First-principles data

At the DFT-PBE level, RbNdTe2 in P63/mmc (remark: 4f moments left out) shows a total magnetic moment per atom of 0.00 μB per atom.
At the DFT-PBE level, orthorhombic B1 Be1 Ni1 Tm1 in #19 (remark: 4f moments left out) shows a total magnetic moment per atom of 0.00 μB per atom.
According to vdW-DF3-opt2, rhombohedral Cl1 H1 Sc1 in #166 has a total magnetic moment per atom of 0.00 μB per atom.
According to r2SCAN+rVV10, trigonal Mn1 Na1 Se2 in #156 has a total magnetic moment per atom of 1.00 μB per atom.
According to DFT-r2SCAN, orthorhombic Au3 Sn1 in #59 has a total magnetic moment per atom of 0.00 μB per atom.
According to r2SCAN+U, rhombohedral Al2 Ni1 O6 Si1 in #146 has a total magnetic moment per atom of 0.00 μB per atom.
At the r2SCAN+U+rVV10 level, monoclinic potassium tetrachloridoferrate(III) in #6 shows a total magnetic moment per atom of 0.00 μB per atom.
At the HSEsol level, monoclinic I4 Ra1 Sr1 in #11 shows a total magnetic moment per atom of 0.00 μB per atom.
At the r2SCAN+U level, tetragonal Fe1 O2 Tl1 in #82 shows a total magnetic moment per atom of 0.14 μB per atom.
At the r2SCAN+U level, tetragonal Li1 Mg2 Mn1 O4 in #123 shows a total magnetic moment per atom of 0.50 μB per atom.
At the r2SCAN+rVV10 level, tetragonal Ca1 S2 Sn1 in #129 shows a total magnetic moment per atom of 0.00 μB per atom.
At the r2SCAN+U level, V3O4 in I41md shows a total magnetic moment per atom of 0.00 μB per atom.